Simulation summary

## an extra Ru atom in amorphous Y2O3, charge 0, mean over cells
r²SCAN results
remark: a learned potential made the glass
Bader charge of Ru (at the start of migration): 0.08 e
net spin moment (at the start of migration): 0.0 μB
distance from Ru to its nearest atom (at the start of migration): 2.08 Å
strain energy of the glass (at the start of migration): -0.99 eV

## RhAl (space group Pm-3m, cubic), vacancy-assisted Ru migration, starting from Ru on Al's site and a vacancy of Al, whose lowest pair has Ru moved to Rh's site
r²SCAN results
Bader charge of Ru (at the transition state): 0.13 e
magnetic moment of Ru (at the transition state): 1.93 μB
relaxation volume (at the transition state): 4.9 Å³
shortest Ru-Rh distance (at the transition state): 2.61 Å
shortest Ru-Al distance (at the transition state): 2.87 Å

## OsAl (space group Pm-3m, cubic), vacancy-assisted Ru migration, on Os's site, paired with a vacancy of Os
r²SCAN results
Bader charge of Ru (in the lowest state): -2.00 e
magnetic moment of Ru (in the lowest state): 0 μB
relaxation volume (in the lowest state): -2.2 Å³
shortest Ru-Al distance (in the lowest state): 2.58 Å
shortest Ru-Os distance (in the lowest state): 2.99 Å

## additional ruthenium atom in the amorphous GeSe matrix, charge +3, mean over cells' lowest sites
r²SCAN results
remark: a learned potential made the glass; charge or spin leaves the guest in some cells
Bader charge of Ru: -0.01 e
net spin moment: 1 μB